Calculated properties

According to DFT-r2SCAN, an In atom (bonded to 6 O at 2.02 to 2.28 Å) in amorphous In-Ga-Zn oxide (In:Ga:Zn = 5:1:3) (defect-free, quenched sample 1) (remark: such values missed their lab check, which had only other elements; a learned potential made the glass; the sign means little, as η is near 1) has a quadrupole coupling constant C_Q of ¹¹⁵In of -159 MHz and an asymmetry parameter of the nuclear quadrupole interaction of 0.92.
At the r²SCAN+rVV10 level, the reaction H(g) → H(surface) on H-covered Cu(111) at a coverage of 6.1 H atoms/nm², starting from the clean surface (in-plane supercell area: 0.66 nm2) (remark: this method missed its lab check) shows a cumulative average reaction energy up to this coverage, starting from zero of -2.70 eV.
At the DFT-r2SCAN level, Gd-doped wurtzite Al0.67Sc0.33N with Gd on 12.5% of cation sites (stress-free, single Al26Sc16Gd6N48 special quasirandom structure, collective polarization reversal through the hexagonal-BN-like intermediate) (remark: the same calculation in r2SCAN+rVV10 missed its lab check; real films switch at far lower fields) shows a forward intrinsic coercive field (maximum-slope estimate from the switching path) of 15.1 MV/cm and an intrinsic Ec from the steepest slope of the path (backward) of 14.4 MV/cm.
At the DFT-r2SCAN level, P migration by the vacancy mechanism in zinc-blende GaAs in F-43m (path: the lowest for long-range travel, on As's site, paired with a vacancy of As, charge +1) (remark: a rival form or path lies close; this method missed its lab check) shows a ΔP_min, lowest principal value of the transition-state elastic dipole tensor less the orientational average of the ground-state one (P > 0 for expansion) of -6.5 eV, a middle principal value of the elastic dipole difference between the transition state and the orientational average of the ground state, positive for expansion of -1.1 eV and a largest eigenvalue of ΔPij = Pij(saddle) − ⟨Pij(ground state)⟩ averaged over orientations (positive for lattice expansion) of 15.2 eV.